r2SCAN+rVV10 gives a free-standing (101) film of 5 cation layers cut from tetragonal (P42/nmc) Hf0.5Zr0.5O2 (indexed on a 3.6 × 3.6 × 5.2 Å cell, Hf and Zr in alternate planes, with 3 H2O taken up on each face per 45 Å² cell) (remark: not checked against measurements; it may have no barrier to the lower form; only metastable) an energy with respect to the bulk monoclinic (P21/c) phase and isolated H2O at 0 K of 109.3 meV per cation and an energy relative to the most stable structure found for this film of 29 meV per cation.